Computed values

r2SCAN+rVV10 gives a surface Si atom (bonded to 3 O, and to F of the adsorbate; 1.5 Å below the adsorbate-free surface's top heavy atom) beside reacted HfF4 (split into F2Hf (on O) and 2 × F (on Si)) on amorphous SiO2 after drying, with 1.4 free OH/nm² and exposed, strained Si centers (adsorbate coverage of 0.69 per nm²) (remark: one small patch, and a learned potential made the glass; the surface is metastable, as it has a lower form; other products may be lower) a length of the shortest silicon–oxygen bond of 1.62 Å, a longest Si–O bond length of 1.65 Å and a silicon–fluorine bond distance to the adsorbate of 1.58 Å.